Computed values

Compound; Symmetry; Case; Functional; Remark; Result
Hf3TiN4; No. 221; +3% biaxial strain in the (001) plane, other dimensions held; PET-OMAD-S (machine-learned potential); -; "E_strained − E_unstrained 35.53 meV/atom; ⟨σ∥⟩ (tension positive) 16.48 GPa"
rock-salt scandium mononitride; -; +2.4% biaxial strain in the (001) plane, other dimensions held; SCAN; -; "E_strained − E_unstrained 16.06 meV/atom; ⟨σ∥⟩ (tension positive) 10.68 GPa"
SnC (tin carbide); No. 186; -1.6% uniaxial strain along [1-100]; PET-MAD-S 1.6 (machine-learned potential); -; "E_strained − E_unstrained 2.908 meV/atom; σ_uniaxial (tensile > 0) -3.621 GPa"
MnP-type nickel monosilicide; No. 62; +2% biaxial strain in the (001) plane, other dimensions held; GFN1-xTB (tight binding); doubtful: it relaxed to a cell whose proportions differ from the given one's by over 8%; "E_strained − E_unstrained 7.072 meV/atom; ⟨σ∥⟩ (tension positive) 3.803 GPa"
ZrTi3O8; No. 21; -2.4% uniaxial strain along [001], other dimensions held; rigid-ion Morse (force field); -; "E_strained − E_unstrained 7.874 meV/atom; σ_uniaxial (tensile > 0) -8.842 GPa"
CuGaW2O8; No. 3; -3.6% uniaxial strain along [001]; r2SCAN+D3(BJ); -; "E_strained − E_unstrained 10.31 meV/atom; σ_uniaxial (tensile > 0) -8.520 GPa"
SiGe; No. 51; +3% biaxial strain in the (010) plane, other dimensions held; GFN1-xTB (tight binding); -; "E_strained − E_unstrained 21.00 meV/atom; ⟨σ∥⟩ (tension positive) 4.423 GPa"
hexagonal-diamond Ge; P63/mmc; -1% uniaxial strain along [11-20]; revPBE; -; "E_strained − E_unstrained 0.849 meV/atom; σ_uniaxial (tensile > 0) -1.143 GPa"